Calculated properties

reaction of the HF2⁻ anion with AlF2(H2O)–OAl(OH)2(H2O) (model compound for Al2O3) that cleaves the Al–O linkage in water, extra explicit waters: 3, etchant: 1 M, path: new group binds to the metal first
functional: ωB97M-V/SMD//B3LYP-D4
remark: this method missed its lab check; the change with temperature is unreliable; the metal has fewer neighbors than in many solids, so may react far more easily than its film; the metal may hold too few waters; ωB97M-V's barriers on metals are below measured ones; forms with a further bridge, which can be much lower, were left out
free energy of activation ΔG_act (80 °C, max. rise from reactants or any prior minimum): 29.9 kJ/mol
log10 k (Eyring, per bond, k in s⁻¹, 80 °C, 1 M etchant): 8.4

aqueous cleavage of the Si-C bond of Si(OH)3-C≡CH (a cluster model of a low-k film, as made or after a plasma) by acid hydrolysis with H3O⁺, associative attack at 1 molar etchant, with 3 more water molecules included explicitly
functional: ωB97M-V/SMD//B3LYP-D4
remark: this method missed its lab check; the change with temperature is unreliable; probably too high, as the hydronium must stay beside the bond
free energy of activation ΔG_act (80 °C, max. rise from reactants or any prior minimum): 161.3 kJ/mol
log10 k (Eyring, per bond, k in s⁻¹, 80 °C, 1 M etchant): -11.0
free energy of activation ΔG_act (160 °C, max. rise from reactants or any prior minimum): 178.3 kJ/mol
log10 k (Eyring, per bond, k in s⁻¹, 160 °C, 1 M etchant): -8.5

HF-induced Si–O bond scission in Si(CH3)2(OH)–OH (low-k OSG cluster model) in water, associative attack at 1 molar etchant, with 3 more water molecules included explicitly
functional: ωB97M-V/SMD//B3LYP-D4
remark: this method missed its lab check; the change with temperature is unreliable
free energy of activation ΔG_act (80 °C, max. rise from reactants or any prior minimum): 97.5 kJ/mol
log10 k (Eyring, per bond, k in s⁻¹, 80 °C, 1 M etchant): -1.6

aqueous cleavage of the Si-H bond of Si(OSiH3)(SiH3)(OH)-H (a cluster model of silicon with oxygen) by HF2⁻, associative attack at 1 molar etchant, with 3 more water molecules included explicitly
functional: ωB97M-V/SMD//B3LYP-D4
remark: this method missed its lab check; the change with temperature is unreliable
free energy of activation ΔG_act (80 °C, max. rise from reactants or any prior minimum): 53.4 kJ/mol
log10 k (Eyring, per bond, k in s⁻¹, 80 °C, 1 M etchant): 5.0

cleavage of the Nb-N bond by aqueous F⁻ in the NbO(OH)2-NHNbO(OH)2 cluster model of an oxidized Nb nitride surface, extra explicit waters: 3, etchant: 1 M, path: new group binds to the metal first
functional: ωB97M-V/SMD//B3LYP-D4
remark: this method missed its lab check; the change with temperature is unreliable; the vibrations don't confirm a saddle; the metal has fewer neighbors than in many solids, so may react far more easily than its film; the metal may hold too few waters; ωB97M-V's barriers on metals are below measured ones; forms with a further bridge, which can be much lower, were left out
free energy of activation ΔG_act (80 °C, max. rise from reactants or any prior minimum): 54.3 kJ/mol
log10 k (Eyring, per bond, k in s⁻¹, 80 °C, 1 M etchant): 4.8

Si(SiH3)F2-SiH3 + HF2⁻ + NH4⁺ (aqueous Si–Si cleavage, Si cluster model), with 3 extra water molecules treated explicitly, 1 mol L⁻¹ preassembled etchant, via an associative pathway
functional: ωB97M-V/SMD//B3LYP-D4
remark: this method missed its lab check; the change with temperature is unreliable; rough, as its top isn't a saddle; B3LYP-D4 and ωB97M-V disagree, so the saddle may be misplaced
free energy of activation ΔG_act (80 °C, max. rise from reactants or any prior minimum): 71.6 kJ/mol
base-10 logarithm of the per-bond Eyring rate in s⁻¹ at 80 °C and a pre-associated etchant concentration of 1 mol L⁻¹: 2.3

Ge-O bond breaking by HF(aq) plus H3O⁺(aq) in GeO2 modeled as a GeCl3-OGeH3 cluster, with 3 extra water molecules treated explicitly, 1 mol L⁻¹ preassembled etchant, via an associative pathway
functional: ωB97M-V/SMD//B3LYP-D4
remark: this method missed its lab check; the change with temperature is unreliable
free energy of activation ΔG_act (80 °C, max. rise from reactants or any prior minimum): 58.9 kJ/mol
base-10 logarithm of the per-bond Eyring rate in s⁻¹ at 80 °C and a pre-associated etchant concentration of 1 mol L⁻¹: 4.2

aqueous etching reaction in which HF acts with H3PO4 to split the Si–N bond of Si(NH2)3-NHSiH3 (a model cluster for Si3N4), with 3 extra water molecules treated explicitly, 1 mol L⁻¹ preassembled etchant, via an associative pathway
functional: ωB97M-V/SMD//B3LYP-D4
remark: this method missed its lab check; the change with temperature is unreliable; probably overstates the barrier, as another protonated group would leave first; ωB97M-V's Si-N barriers are far below those from measured etch rates
free energy of activation ΔG_act (80 °C, max. rise from reactants or any prior minimum, even off-path): 98.1 kJ/mol
base-10 logarithm of the per-bond Eyring rate in s⁻¹ at 80 °C and a pre-associated etchant concentration of 1 mol L⁻¹: -1.6
free energy of activation ΔG_act (160 °C, max. rise from reactants or any prior minimum, even off-path): 97.6 kJ/mol
base-10 logarithm of the per-bond Eyring rate in s⁻¹ at 160 °C and a pre-associated etchant concentration of 1 mol L⁻¹: 1.2

F⁻ attack on Si(OH)3-CH2SiH3 (a cluster representing SiC or SiCO) with Si–C cleavage in water, no further explicit waters, etchant at 1 mol/L, associative path
functional: ωB97M-V/SMD//B3LYP-D4
remark: this method missed its lab check; the change with temperature is unreliable; B3LYP-D4 and ωB97M-V disagree, so the saddle may be misplaced; with so few waters the separated reactants lie too high, so the etchant seems too reactive
free energy of activation ΔG_act (80 °C, max. rise from reactants or any prior minimum): 86.2 kJ/mol
log10 k (Eyring, per bond, k in s⁻¹, 80 °C, 1 M etchant): 0.1

aqueous cleavage of the Si-Si bond of SiH2(OH)-SiH2PH2 (a cluster model of phosphorus-doped silicon) by OH⁻, associative attack at 1 molar etchant, with 3 more water molecules included explicitly
functional: ωB97M-V/SMD//B3LYP-D4
remark: this method missed its lab check; the change with temperature is unreliable
free energy of activation ΔG_act (80 °C, max. rise from reactants or any prior minimum): 54.5 kJ/mol
log10 k (Eyring, per bond, k in s⁻¹, 80 °C, 1 M etchant): 4.8

Si–Cl bond cleavage in SiCl(OH)2-Cl by H2O in aqueous solution, pure water, 3 explicit water molecules added, via the associative pathway
functional: ωB97M-V/SMD//B3LYP-D4
remark: this method missed its lab check; the change with temperature is unreliable
free energy of activation ΔG_act (80 °C, max. rise from reactants or any prior minimum): 42.5 kJ/mol
log10(k_Eyring/s⁻¹) per bond at 80 °C in pure water: 6.6
free energy of activation ΔG_act (160 °C, max. rise from reactants or any prior minimum): 55.3 kJ/mol
log10(k_Eyring/s⁻¹) per bond at 160 °C in pure water: 6.3

the aqueous cleavage of the Si-N bond of Si(NHSiH3)2(NH2)-NH2 (a cluster model of silicon nitride) by acid hydrolysis with H3O⁺, 3 further explicit waters, etchant at 1 mol/L, associative path
functional: ωB97M-V/SMD//B3LYP-D4
remark: this method missed its lab check; the change with temperature is unreliable; the vibrations don't confirm a saddle; ωB97M-V's Si-N barriers are far below those from measured etch rates
free energy of activation ΔG_act (80 °C, max. rise from reactants or any prior minimum): 22.3 kJ/mol
log10 k (Eyring, per bond, k in s⁻¹, 80 °C, 1 M etchant): 9.6
free energy of activation ΔG_act (160 °C, max. rise from reactants or any prior minimum): 33.4 kJ/mol
log10 k (Eyring, per bond, k in s⁻¹, 160 °C, 1 M etchant): 8.9

breaking of the Zr-O bond in a cluster model of ZrO2, Zr(OH)3-OZr(OH)3, on reaction with H2SO4 in the aqueous phase, via initial addition of the incoming ligand to the metal, 1 M etchant as a preformed complex, 3 added explicit waters
functional: ωB97M-V/SMD//B3LYP-D4
remark: this method missed its lab check; the change with temperature is unreliable; the metal has fewer neighbors than in many solids, so may react far more easily than its film; the metal may hold too few waters; ωB97M-V's barriers on metals are below measured ones; forms with a further bridge, which can be much lower, were left out
free energy of activation ΔG_act (80 °C, max. rise from reactants or any prior minimum): 51.0 kJ/mol
base-10 logarithm of the per-bond Eyring rate in s⁻¹ at 80 °C and a pre-associated etchant concentration of 1 mol L⁻¹: 5.3
free energy of activation ΔG_act (160 °C, max. rise from reactants or any prior minimum): 51.2 kJ/mol
base-10 logarithm of the per-bond Eyring rate in s⁻¹ at 160 °C and a pre-associated etchant concentration of 1 mol L⁻¹: 6.8

HCl attack on Ge(OH)3-F with Ge–F cleavage in water, with 3 extra water molecules treated explicitly, 1 mol L⁻¹ preassembled etchant, via an associative pathway
functional: ωB97M-V/SMD//B3LYP-D4
remark: this method missed its lab check; the change with temperature is unreliable
free energy of activation ΔG_act (80 °C, max. rise from reactants or any prior minimum): 38.9 kJ/mol
base-10 logarithm of the per-bond Eyring rate in s⁻¹ at 80 °C and a pre-associated etchant concentration of 1 mol L⁻¹: 7.1

the aqueous cleavage of the Zn-O bond of Zn(OH)(H2O)2-OIn(OH)2(H2O) (a cluster model of an oxide of In, Ga, Zn or Sn, such as IGZO or ITO) by H2O2 (keeping its O-O bond), 3 further explicit waters, etchant at 1 mol/L, a path on which the metal first binds the new group
functional: ωB97M-V/SMD//B3LYP-D4
remark: this method missed its lab check; the change with temperature is unreliable; the metal has fewer neighbors than in many solids, so may react far more easily than its film; the metal may hold too few waters; ωB97M-V's barriers on metals are below measured ones; forms with a further bridge, which can be much lower, were left out
free energy of activation ΔG_act (80 °C, max. rise from reactants or any prior minimum): 38.2 kJ/mol
log10 k (Eyring, per bond, k in s⁻¹, 80 °C, 1 M etchant): 7.2

acid hydrolysis of the Ge–O bond in the GeO2 cluster model GeCl3-OGeH3 by aqueous H3O⁺, associative attack at 1 molar etchant, with 3 more water molecules included explicitly
functional: ωB97M-V/SMD//B3LYP-D4
remark: this method missed its lab check; the change with temperature is unreliable
free energy of activation ΔG_act (80 °C, max. rise from reactants or any prior minimum): 78.8 kJ/mol
log10 k (Eyring, per bond, k in s⁻¹, 80 °C, 1 M etchant): 1.2
free energy of activation ΔG_act (160 °C, max. rise from reactants or any prior minimum): 96.3 kJ/mol
log10 k (Eyring, per bond, k in s⁻¹, 160 °C, 1 M etchant): 1.3

aqueous cleavage of the Si-O bond of Si(OSi(OH)3)2F-OSi(OH)3 (a cluster model of SiO2) by HF, associative attack at 1 molar etchant, with 3 more water molecules included explicitly
functional: ωB97M-V/SMD//B3LYP-D4
remark: this method missed its lab check; the change with temperature is unreliable
free energy of activation ΔG_act (80 °C, max. rise from reactants or any prior minimum): 64.6 kJ/mol
log10 k (Eyring, per bond, k in s⁻¹, 80 °C, 1 M etchant): 3.3

acid hydrolysis of the Nb–O bond in the Nb2O5 cluster model NbO(OH)2-ONbO(OH)2 by aqueous H3O⁺, 1 M etchant, +3 explicit H2O, hydrolytic cleavage
functional: ωB97M-V/SMD//B3LYP-D4
remark: this method missed its lab check; the change with temperature is unreliable; rough, as its top isn't a saddle; the metal has fewer neighbors than in many solids, so may react far more easily than its film; the metal may hold too few waters; ωB97M-V's barriers on metals are below measured ones; forms with a further bridge, which can be much lower, were left out
free energy of activation ΔG_act (80 °C, max. rise from reactants or any prior minimum): 54.7 kJ/mol
log10 k (Eyring, per bond, k in s⁻¹, 80 °C, 1 M etchant): 4.8
free energy of activation ΔG_act (160 °C, max. rise from reactants or any prior minimum): 66.8 kJ/mol
log10 k (Eyring, per bond, k in s⁻¹, 160 °C, 1 M etchant): 4.9

solution-phase oxidation by HO2⁻ of the Si–Si linkage in SiH2(OH)–SiH2F (a cluster mimicking silicon, with water as solvent), microsolvated by 3 additional H2O, c(etchant) = 1 mol/L, oxidation in multiple steps
functional: ωB97M-V/SMD//B3LYP-D4
remark: this method missed its lab check; the change with temperature is unreliable
free energy of activation ΔG_act (80 °C, max. rise from reactants or any prior minimum): 27.8 kJ/mol
log10 k (Eyring, per bond, k in s⁻¹, 80 °C, 1 M etchant): 8.8

reaction Si(SiH3)F2-SiH3 + HF (Si-Si cleavage, aqueous, Si cluster model), associative attack at 1 molar etchant, with 3 more water molecules included explicitly
functional: ωB97M-V/SMD//B3LYP-D4
remark: this method missed its lab check; the change with temperature is unreliable
free energy of activation ΔG_act (80 °C, max. rise from reactants or any prior minimum): 79.2 kJ/mol
log10 k (Eyring, per bond, k in s⁻¹, 80 °C, 1 M etchant): 1.2

the aqueous cleavage of the Ge-O bond of Ge(OH)3-OSi(OH)3 (a cluster model of SiGe's oxide) by H3PO4, 3 further explicit waters, etchant at 1 mol/L, associative path
functional: ωB97M-V/SMD//B3LYP-D4
remark: this method missed its lab check; the change with temperature is unreliable
free energy of activation ΔG_act (80 °C, max. rise from reactants or any prior minimum): 54.6 kJ/mol
log10 k (Eyring, per bond, k in s⁻¹, 80 °C, 1 M etchant): 4.8
free energy of activation ΔG_act (160 °C, max. rise from reactants or any prior minimum): 74.4 kJ/mol
log10 k (Eyring, per bond, k in s⁻¹, 160 °C, 1 M etchant): 4.0

the aqueous cleavage of the P-O bond of PH(O)(OCH2CH3)-OCH2CH3 by acid hydrolysis with H3O⁺, 3 further explicit waters, etchant at 1 mol/L, associative path
functional: ωB97M-V/SMD//B3LYP-D4
remark: this method missed its lab check; the change with temperature is unreliable; a lower path may exist; probably too high, as the hydronium must stay beside the bond
free energy of activation ΔG_act (80 °C, max. rise from reactants or any prior minimum): 126.9 kJ/mol
log10 k (Eyring, per bond, k in s⁻¹, 80 °C, 1 M etchant): -5.9
free energy of activation ΔG_act (160 °C, max. rise from reactants or any prior minimum): 141.3 kJ/mol
log10 k (Eyring, per bond, k in s⁻¹, 160 °C, 1 M etchant): -4.1

aqueous oxidation of the Si-Si bond of SiH2-SiH2 in the ring SiH2(SiH2)4 (a cluster model of amorphous silicon) by HO2⁻, microsolvated by 3 additional H2O, c(etchant) = 1 mol/L, oxidation in multiple steps
functional: ωB97M-V/SMD//B3LYP-D4
remark: this method missed its lab check; the change with temperature is unreliable
free energy of activation ΔG_act (80 °C, max. rise from reactants or any prior minimum): 61.2 kJ/mol
log10 k (Eyring, per bond, k in s⁻¹, 80 °C, 1 M etchant): 3.8

aqueous Si-Si bond oxidation reaction SiH2(OH)-Si(SiH3)3 + H2O2 (cluster model of silicon), microsolvated by 3 additional H2O, c(etchant) = 1 mol/L, oxidation in multiple steps
functional: ωB97M-V/SMD//B3LYP-D4
remark: this method missed its lab check; the change with temperature is unreliable
free energy of activation ΔG_act (80 °C, max. rise from reactants or any prior minimum): 97.0 kJ/mol
log10 k (Eyring, per bond, k in s⁻¹, 80 °C, 1 M etchant): -1.5